DFT results

| crystal | space group | case | method | result |
|---|---|---|---|---|
| La4Si3 | I-43d, No. 220 | - | HSEsol | N(E) within ~0.4 eV of E_F 0.332 states/eV per atom |
| AuPd9Co2 | P4/mmm, No. 123 | nickel atom occupying a cobalt lattice site, 1 in every 8 substituted | DFT-r2SCAN | N(E) within ~0.4 eV of E_F 0.944 states/eV per atom; degree of spin polarisation around E_F -43.24 %; total spin moment per cell 27.61 μ_B; maximum local spin moment 2.306 μ_B |